Simulation summary

Pb5Si3 (Cm) | rev-vdW-DF2 | density of states within about 0.2 eV of the Fermi level 0.188 states/eV per atom
BaInO<sub>6</sub>I (P312) | r2SCAN+D3(BJ)-ATM | formation energy -1.6 eV/atom